sinoite (Si$_2$N$_2$O), $\mathrm{Ru_{Si}}$ center, 12.5% Ru doping
functional: evGW0@r²SCAN
calculated largest spacing between adjacent energy levels near the Fermi level: 3.295 eV
calculated occupied-unoccupied gap: 3.295 eV

TeSe$_2$, $\mathrm{V_{Se}}^{0}$ center in a sheet, calculated in a cell of 36 atoms
functional: HSE12
remark: doubtful: the cells may differ in a second way, such as a distortion that only some of them made, so their differences needn't come from the stated change
calculated largest spacing between adjacent energy levels near the Fermi level: 1.462 eV
calculated occupied-unoccupied gap: 1.462 eV

InVO4 (space group Pnc2), neutral In-on-V antisite, 24-atom cell
functional: r²SCAN
calculated largest spacing between adjacent energy levels near the Fermi level: 1.783 eV
calculated occupied-unoccupied gap: 0.201 eV

Sr5Cu2O8 (space group I4/mmm), neutral Sr vacancy (site 2 of 2), 45-atom cell
functional: GGA-PBEsol
remark: doubtful: the moment doesn't fit the electron count, so bands are partly filled on this k-mesh
calculated largest spacing between adjacent energy levels near the Fermi level: 0.427 eV
calculated occupied-unoccupied gap: 0.000 eV

HSbS$_2$ (space group P-1), $\mathrm{V_{Sb}}^{0}$ center, calculated in a cell of 32 atoms
functional: rVV10
remark: doubtful: the moment doesn't fit the electron count, so bands are partly filled on this k-mesh
calculated largest spacing between adjacent energy levels near the Fermi level: 0.583 eV
calculated occupied-unoccupied gap: 0.000 eV

YHSe2, sheet
functional: r²SCAN
calculated largest spacing between adjacent energy levels near the Fermi level: 2.200 eV
calculated occupied-unoccupied gap: 2.200 eV

CsFeI$_4$ (space group P2$_1$/c)
functional: DD-RSH-CAM
remark: not the ground state
calculated largest spacing between adjacent energy levels near the Fermi level: 3.676 eV
calculated occupied-unoccupied gap: 3.676 eV
highest spin magnetic moment among all atomic sites: 4.285 μ_B

La$_4$Cu$_4$O$_4$SSe$_3$ (space group P4mm), $\mathrm{S_{i}}^{0}$ center, calculated in a cell of 32 atoms
functional: HSE
calculated largest spacing between adjacent energy levels near the Fermi level: 1.950 eV
calculated occupied-unoccupied gap: 1.950 eV